Computed values

Cu diffusion along the coincidence interface of Ru(0001) with Ti(0001), 16:13 lattice match, 13.9° rotation, strains of 2.2% and 2.2% in Ti / RPBE (remark: the same calculation in r2SCAN missed its lab check; an idealized interface) / energy of Cu in the substitutional position above its ground-state configuration there: 0.00 eV